First-principles data

1. β-tin, (1 0 0) facet, d_slab = 14.8 Å: DFT-LDA E_vac − EF 4.45 eV; vs observed: work function 4.4 eV ((100) face)
2. 1T-titanium diselenide, nanosheet, 5 monolayers: PBE+D3(BJ) E_vac − EF 5.33 eV
3. HfN₃Zr₂ in P3̄m1, No. 164, (101̄0) facet, d_slab = 8.4 Å: DFT (r2SCAN) E_vac − EF 3.75 eV
4. trigonal BaSi2 in P-3m1, (11-20) surface, 8.2 Å film: RPBE E_vac − EF 2.99 eV
5. MoSi₄W in Cmmm, No. 65, (1 0 0) facet, d_slab = 4.6 Å: DFT (PBE) E_vac − EF 4.27 eV
6. Si₄TaTi in F222, No. 22, (1 1 0) facet, d_slab = 6.2 Å: DFT (PBEsol) E_vac − EF 4.28 eV
7. B31 nickel monosilicide, (0 0 1) facet, d_slab = 8.3 Å: DFT (r2SCAN) E_vac − EF 4.46 eV; vs observed: NiSi (Pnma): work function 4.82 eV
8. Al₂NP in R3̄m, No. 166, (101̄0) facet, d_slab = 5.4 Å: DFT (PBEsol) E_vac − EF 4.69 eV
9. CeLaTe₆ in Amm2, No. 38, nanosheet, 2 monolayers: PBE+D3(BJ) E_vac − EF 4.80 eV
10. dicalcium nitride, thin film exposing the (112̄0) face, roughly 9 Å in thickness, outermost Ca sites occupied by Sr: DFT (PBEsol) E_vac − EF 2.26 eV
11. C54 titanium digermanide in Fddd, No. 70, (1 0 0) facet, d_slab = 8.7 Å: DFT (PBEsol) E_vac − EF 4.04 eV
12. Cu₅W in P6₃22, No. 182, (101̄0) facet, d_slab = 7.8 Å: revPBE E_vac − EF 3.83 eV
13. HfN₂Zr in P4/mmm, No. 123, (1 1 0) facet, d_slab = 9.0 Å: DFT (PBE) E_vac − EF 2.08 eV
14. AgPAsI in Pmm2, (110) surface, 11.0 Å film: PBE+D3(BJ) (remark: doubtful: the cells may differ in a second way, such as a distortion that only some of them made, so their differences needn't come from the stated change) E_vac − EF 4.78 eV
15. CrB-type CaSi in Cmcm, (001) surface, 9.7 Å film: DFT (PBE) E_vac − EF 3.05 eV
16. P₂Te₄Ti₃Zr, nanosheet: DFT-LDA (remark: doubtful: the result may have an error that comes from the set-up or the analysis) E_vac − EF 5.24 eV